Task: estimate the HSE result for MgHfPd2 [Cmmm].
Answer: calculated band gap 0.00 eV

Q: What does TPSSh give for monoclinic Mg2ZrTiO6 [#14]?
A: The calculated band gap is 3.98 eV.

Q: What does HSE give for monoclinic BiSbWO6 [#8]?
A: The calculated band gap is 2.37 eV.

Task: estimate the GGA-PBEsol result for TaNb2W2Si10 [Fmmm].
Answer: calculated band gap 0.00 eV

Task: estimate the HISS result for AgSb3Te4 [I4/mmm].
Answer: calculated band gap 0.00 eV

Task: estimate the GGA-PBEsol result for monoclinic Li2BaSrBi2 [#12].
Answer: calculated band gap 0.31 eV

Q: What does DD-r2SCANH give for monoclinic FrAu3Se2 [#12]?
A: The calculated band gap is 3.31 eV.

Task: estimate the BEEF-vdW result for trigonal Zn5HgSe4Te2 [#157].
Answer: calculated band gap 0.62 eV

Q: What does HSEsol give for the (110) surface of InBN2 [I-42d] (6.3 Å film)?
A: The calculated band gap is 1.64 eV.

Q: What does r²SCAN give for tetragonal Y4AgZn(110) surface [#123] (slab thickness = 10.0 Å)?
A: The calculated band gap is 0.00 eV.

Q: What does GGA-PBEsol give for the (101) surface of Zr2Co2Cu [P4/mbm] (12.2 Å film)?
A: The calculated band gap is 0.00 eV.

Q: What does r2SCAN+rVV10 give for hexagonal CsMo3S3(0001) surface [#176] (slab thickness = 8.8 Å) (remark: doubtful: the gap is so narrow that the bands may be crossed or inverted)?
A: The calculated band gap is 0.13 eV.

Q: What does WC give for the (010) surface of Ti3Ru3Ni2Al2 [Amm2] (4.1 Å film)?
A: The calculated band gap is 0.00 eV.

Task: estimate the HSE06+D3(BJ) result for orthorhombic NpI3 [#63].
Answer: calculated band gap 2.42 eV

Task: estimate the HISS result for tetragonal Cs2SbOF5(100) surface [#107] (slab thickness = 6.3 Å).
Answer: calculated band gap 6.19 eV

Task: estimate the HISS result for a (101) film of NbIr (about 9 Å thick, with V for the outermost Nb).
Answer: calculated band gap 0.00 eV